SCAN gives orthorhombic platinum silicide [Pnma] a lattice constant a of 5.580 Å, a lattice constant b of 3.603 Å and a lattice constant c of 5.879 Å. Experimentally, it has a = 5.93 Å (oP8, on the paper's own axes).

r2SCAN0 gives KAg11V4O16 [Pbca] a lattice constant a of 10.459 Å, a lattice constant b of 16.674 Å and a lattice constant c of 10.671 Å.